Calculated properties

Compound  Case  Method  Remark  Transition-state energy relative to that on the clean surface, both referenced to the gas phase [eV]
the reaction Mo(CH2CHCH2)4* → Mo(CH2CHCH2)3* + CH2CHCH2* on Mo(110) precovered with 9.1 NH per nm²  1.75 nm² cell  optB88-vdW//rev-vdW-DF2  the same calculation in rev-vdW-DF2 missed its lab check on clean surfaces' barriers; the layer has a lower arrangement that the search missed; it binds differently on the clean surface  1.10
the reaction N2O* → NO* + N* on Ru(0001) precovered with 1.9 (MeCp) per nm²  1.59 nm² cell  rev-vdW-DF2  this method missed its lab check on clean surfaces' barriers; the clean surface's value is doubtful; the clean surface's cell may differ in width  -0.06
elementary step (CH3)3CNH2* → CH3C(CH2)(CH3)NH2* + H* on CH2CHCH2-covered Ir(111) with 2.9 preadsorbed CH2CHCH2 per nm²  surface cell area 1.03 nm²  RPBE//rev-vdW-DF2  -  1.34
RhH(CO)4* → Rh(CO)4* + H* on Rh(111) already carrying 7.9 × 10¹⁴ O adatoms/cm²  surface cell area 1.01 nm²  rev-vdW-DF2  this method missed its lab check on clean surfaces' barriers; the layer rearranges into a higher form than its reference, and a lower one may exist; the search may have missed a lower arrangement of the layer; the saddle is mainly another motion than the bond's breaking; it binds differently on the clean surface; the clean surface's value is doubtful  2.14